Calculations on InGa3PSb3 (No. 156) (on the lattice of InGa3PAs3) with DFT-LDA yield a calculated band-gap energy of 0.00 eV.

Calculations on intermetallic MgAgZn2 (No. 139) with PET-MAD-S 1.6 (machine-learned potential) yield a C44 of 29.40 GPa, a VRH Poisson's ratio of 0.379, a longitudinal wave velocity of the polycrystalline aggregate of 3.827 km s⁻¹, a v_t (polycrystal) of 1.688 km s⁻¹ and a Debye temperature derived from elastic moduli of 225.4 K.

Calculations on RbLiZnF6 (P312) (-0.75% uniaxial strain along [0001]) with hybrid DFT (HSE06) yield a calculated band-gap energy of 0.00 eV.

Calculations on Zn3CdO2S2 (No. 5) (+3% biaxial strain in the (001) plane, other dimensions held) with HSE03 yield a calculated E_g^dir of 1.715 eV, a total energy per atom referenced to zero strain of 18.24 meV per atom and an average in-plane stress (tensile positive) of 5.536 GPa.

Calculations on intermetallic PtZnAu2 (No. 139) with DFT (r2SCAN) yield an E_f of -0.23 eV/atom.

Calculations on Ca4SeTe3 (No. 65) (-1.5% uniaxial strain along [010]) with HSE12s yield a calculated E_g^dir of 2.299 eV.

Calculations on the strontium scandium oxide Sr3Sc2O6 (No. 139) with DFT (PBEsol) (remark: without LO-TO splitting) yield a maximum zone-center phonon frequency (no LO-TO splitting) of 673 1/cm.

With DFT (r2SCAN), we obtain for the indium aluminum phosphide InAl4P5 (No. 160) a m_h* (harmonic average over directions) of 0.392 m_e.

With DFT (PBEsol), we obtain for the vanadium molybdenum oxide V2MoO8 (No. 35) (+2% uniaxial strain along [001]) a minimum optical phonon frequency ω_min at the Γ point (imaginary modes negative) of -114.5 1/cm.

With DFT (PBEsol), we obtain for intermetallic Cu3AgIn (No. 8) a longitudinal wave velocity of the polycrystalline aggregate of 4.149 km s⁻¹, a v_t (polycrystal) of 1.691 km s⁻¹ and a Debye temperature derived from elastic moduli of 234.9 K.

With PET-MAD-S 1.6 (machine-learned potential), we obtain for GaAlB2N4 (No. 160) an average volume per atom of 8.4 A^3/atom.

With r2SCAN+SOC, we obtain for the potassium magnesium telluride K2MgTe2 (No. 72) (on the lattice of K2CdTe2) a calculated band-gap energy of 2.85 eV.

Calculations on Sn6S2SeTe3 (C2/m) with DFT (r2SCAN) yield a mean distance between the tin site and the 6 closest atoms of 3.064 Å.

Calculations on the yttrium lithium oxide YLiO2 (No. 194) with LDA+U yield a m_h* (harmonic average over directions) of 1.305 m_e, a C11 of 201.9 GPa, a C12 of 68.59 GPa, a C13 of 54.10 GPa and a C33 of 235.7 GPa.

Calculations on the sodium iron bismuth oxide NaFe2BiO6 (No. 146) with DFT-LDA (remark: doubtful: it includes the strain energy of another functional's geometry) yield an E_f of -1.48 eV/atom.

Calculations on intermetallic TiPd2Sn (No. 123) with vdW-DF-cx yield an electronic density of states near the Fermi level (within about 0.2 eV) of 0.355 states/eV per atom and a Fermi-surface average of v_F of 5.264 10⁵ m/s.